First-principles data

| Crystal | Space group | Case | Theory | Remark | Result |
|---|---|---|---|---|---|
| Si2CN4 | Aea2 | Sr on C's site | DFT-HSE06 | this charge state isn't settled | distance from the Sr atom to its nearest neighbour, N (charge -2) 2.20 Å; displacement of the Sr atom from the lattice site (charge -2) 1.86 Å |
| ordered In0.125Al0.875N | Cm | Sr dopant on an In site, alloy with an ordered atomic arrangement | DD-RSH-CAM | - | distance from the Sr atom to its nearest neighbour, N (charge +2) 2.25 Å; displacement of the Sr atom from the lattice site (charge +2) 0.15 Å; distance from the Sr atom to its nearest neighbour, N (charge +1) 2.27 Å; displacement of the Sr atom from the lattice site (charge +1) 0.19 Å; distance from the Sr atom to its nearest neighbour, N (charge 0) 2.26 Å; displacement of the Sr atom from the lattice site (charge 0) 0.16 Å |